Compound  System  Method  Remark  Surface stress component parallel to the 5.01 Å lattice vector (positive = tensile) [N/m]  in-plane surface stress normal to the 5.01 Å lattice vector (positive = tensile) [N/m]  Magnitude of the surface stress f_xy (x along the 5.01 Å cell edge) [N/m]
a free-standing (101) film of 12 cation layers cut from polar orthorhombic (Pca21) HfO2  polar axis c, with 1 × (F⁻ added on the positive face and O replaced by F on the negative face) per 36 Å² cell  r2SCAN+rVV10  not checked against measurements  0.23  5.35  0.54